Computed values

PET-OMat-S (machine-learned potential) run on VMoN2 (R-3m) finished: G_Hill = 88.72 GPa, E_VRH = 241.9 GPa, single-crystal elastic constant C11 = 415.0 GPa, single-crystal elastic constant C12 = 193.1 GPa, single-crystal elastic constant C13 = 271.1 GPa, single-crystal elastic constant C33 = 352.4 GPa
GGA-PBEsol run on Ge2SSe3, sheet finished: mean density of states in a window of roughly ±0.2 eV centred on EF = 0.258 states/eV per atom
PET-OMat-S (machine-learned potential) run on HgBe2STe2 (P3m1) finished: bulk modulus = 49 GPa
GFN1-xTB (tight binding) run on Pb4SnSe5 (R-3m), (0001) in-plane biaxial strain of +0.5% finished: atomic volume = 25 Å^3/atom
GGA-PBE run on Zr9Mn4P (Cmcm) finished: atomic volume = 19 Å^3/atom
PET-OMat-S (machine-learned potential) run on Cu3O2Se (P-6m2), at 5 GPa finished: atomic volume = 13 Å^3/atom
GGA-PBE run on Sn2Si3 (Cm), (001) in-plane biaxial strain of +2% (remark: doubtful: the gap is so narrow that the bands may be crossed or inverted) finished: computed min. direct gap = 0.185 eV
LDA run on CdSnSTe (P4/mmm) finished: mean density of states in a window of roughly ±0.2 eV centred on EF = 0.174 states/eV per atom, mean magnitude of the group velocity on the Fermi surface = 7.981 10⁵ m/s